Computed values

## c-elemental silicon, complex formed by the H interstitial and substitutional Te (H_i–Te_Si), in its lowest form at each charge
DFT (r2SCAN) results
lowest principal value of the elastic dipole (positive if it expands the crystal) (charge +1, Fermi level at the valence band top): 8.8 eV
middle principal value of the elastic dipole (positive if it expands the crystal) (charge +1, Fermi level at the valence band top): 8.8 eV
highest principal value of the elastic dipole (positive if it expands the crystal) (charge +1, Fermi level at the valence band top): 12.1 eV

## 4H-carborundum, complex formed by a vanadium atom occupying a Si lattice site and a F atom occupying a C lattice site, in its lowest form at each charge
DFT (r2SCAN) results
remark: not checked against measurements
lowest principal value of the elastic dipole (positive if it expands the crystal) (charge -1, Fermi level at the valence band top): -1.5 eV
middle principal value of the elastic dipole (positive if it expands the crystal) (charge -1, Fermi level at the valence band top): 6.4 eV
highest principal value of the elastic dipole (positive if it expands the crystal) (charge -1, Fermi level at the valence band top): 36.6 eV